Simulation summary

methylated amorphous SiO2 (a model of SiOCH), with 2.8 Si-CH3 and 1.4 OH per nm², Mo(CO)6 adsorbed, 1.45 nm² cell by transition-state theory on optB88-vdW//r2SCAN+rVV10 (remark: not checked against measurements; one patch of a glass that a learned potential made; the slab may have a lower form) → Arrhenius parameter E_a of molecular desorption at 250 °C 0.64 eV, common logarithm of k_des in s⁻¹ for the molecularly adsorbed species leaving intact at 150 °C 9.2, common logarithm of k_des in s⁻¹ for the molecularly adsorbed species leaving intact at 250 °C 10.7, common logarithm of k_des in s⁻¹ for the molecularly adsorbed species leaving intact at 350 °C 11.7, common logarithm of k_des in s⁻¹ for the molecularly adsorbed species leaving intact at 450 °C 12.4
a-Si₃N₄ with 4.3 NH₂/nm² and 4.3 NH/nm², MoCl5 adsorbed on a full inhibitor layer of pinacolborane (bound by HBpin + H* → BC6H12O2* + H2; 1.7 per nm²), lateral cell area: 1.16 nm² by transition-state theory on rev-vdW-DF2//r2SCAN+rVV10 (remark: not checked against measurements; one patch of a glass that a learned potential made; the slab has a lower form; with estimated vibrations) → Arrhenius parameter E_a of molecular desorption at 400 °C 0.63 eV, common logarithm of k_des in s⁻¹ for the molecularly adsorbed species leaving intact at 250 °C 10.5, common logarithm of k_des in s⁻¹ for the molecularly adsorbed species leaving intact at 400 °C 11.9, common logarithm of k_des in s⁻¹ for the molecularly adsorbed species leaving intact at 550 °C 12.7
bare W(110), MoCl5 adsorbed on a full inhibitor layer of methanethiol (bound by MeSH → CH3S* + ½ H2; 8.1 per nm²), less one molecule per cell,, 1.48 nm² cell by transition-state theory on optB88-vdW//r2SCAN+rVV10 (remark: not checked against measurements; each molecule is taken to wait as the bound ion; the adsorbed precursor is ionized, so this holds only at about one per cell; the reference layer relaxed to a lower form; with estimated vibrations) → Arrhenius parameter E_a of molecular desorption at 400 °C 2.05 eV, common logarithm of k_des in s⁻¹ for the molecularly adsorbed species leaving intact at 250 °C -3.0, common logarithm of k_des in s⁻¹ for the molecularly adsorbed species leaving intact at 400 °C 1.5, common logarithm of k_des in s⁻¹ for the molecularly adsorbed species leaving intact at 550 °C 4.3
clean Mo(110), MoCl5 adsorbed on a full inhibitor layer of bis(dimethylamino)dimethylsilane (bound by SiMe2(NMe2)2 → SiC6H17N2* + ½ H2; 2.0 per nm²), less one molecule per cell,, lateral cell area: 1.54 nm² by transition-state theory on rev-vdW-DF2//r2SCAN+rVV10 (remark: not checked against measurements; its electronic state is in doubt; the inhibitors move aside, over an unknown barrier; with estimated vibrations) → Arrhenius parameter E_a of molecular desorption at 400 °C 6.23 eV, common logarithm of k_des in s⁻¹ for the molecularly adsorbed species leaving intact at 250 °C -42.0, common logarithm of k_des in s⁻¹ for the molecularly adsorbed species leaving intact at 400 °C -28.6, common logarithm of k_des in s⁻¹ for the molecularly adsorbed species leaving intact at 550 °C -20.1
amorphous Al2O3 with 7.2 OH per nm², Hf(NO3)4 adsorbed, 1.11 nm² cell by transition-state theory on optB88-vdW//r2SCAN+rVV10 (remark: not checked against measurements; includes a surface proton's move; one patch of a glass that a learned potential made; the slab has a lower form) → Arrhenius parameter E_a of molecular desorption at 250 °C 2.17 eV, common logarithm of k_des in s⁻¹ for the molecularly adsorbed species leaving intact at 150 °C -5.9, common logarithm of k_des in s⁻¹ for the molecularly adsorbed species leaving intact at 250 °C -1.0, common logarithm of k_des in s⁻¹ for the molecularly adsorbed species leaving intact at 350 °C 2.4, common logarithm of k_des in s⁻¹ for the molecularly adsorbed species leaving intact at 450 °C 4.8
bare Ru(0001), HfI4 adsorbed on a full inhibitor layer of butanal (bound by butanal → C4H7O* + ½ H2; 3.8 per nm²), less one molecule per cell,, 1.57 nm² cell by transition-state theory on rev-vdW-DF2//r2SCAN+rVV10 (remark: not checked against measurements; with estimated vibrations) → Arrhenius parameter E_a of molecular desorption at 250 °C 2.10 eV, common logarithm of k_des in s⁻¹ for the molecularly adsorbed species leaving intact at 150 °C -6.5, common logarithm of k_des in s⁻¹ for the molecularly adsorbed species leaving intact at 250 °C -1.7, common logarithm of k_des in s⁻¹ for the molecularly adsorbed species leaving intact at 350 °C 1.5
amorphous HfO₂ film surface with an areal OH density of 6.7/nm², tetrakis(dimethylamido)hafnium adsorbed on a full inhibitor layer of hexamethyldisilazane (bound by SiMe3(NHSiMe3) + H* → SiC3H9* + SiC3H11N; 2.5 per nm²), less one molecule per cell,, lateral cell area: 1.19 nm² by transition-state theory on ωB97M-V//r2SCAN+rVV10 (remark: not checked against measurements; one patch of a glass that a learned potential made; with estimated vibrations) → Arrhenius parameter E_a of molecular desorption at 250 °C 1.02 eV, common logarithm of k_des in s⁻¹ for the molecularly adsorbed species leaving intact at 150 °C 6.9, common logarithm of k_des in s⁻¹ for the molecularly adsorbed species leaving intact at 250 °C 9.2, common logarithm of k_des in s⁻¹ for the molecularly adsorbed species leaving intact at 350 °C 10.8
bare TiN(100), MoCl5 adsorbed on a full inhibitor layer of benzotriazole (bound by benzotriazole → C6H4N3* + ½ H2; 5.0 per nm²), 1.78 nm² cell by transition-state theory on optB88-vdW//r2SCAN+rVV10 (remark: not checked against measurements; its electronic state is in doubt; the adsorbed precursor is ionized, so this holds only at about one per cell; with estimated vibrations) → Arrhenius parameter E_a of molecular desorption at 400 °C 1.05 eV, common logarithm of k_des in s⁻¹ for the molecularly adsorbed species leaving intact at 250 °C 6.7, common logarithm of k_des in s⁻¹ for the molecularly adsorbed species leaving intact at 400 °C 9.0, common logarithm of k_des in s⁻¹ for the molecularly adsorbed species leaving intact at 550 °C 10.4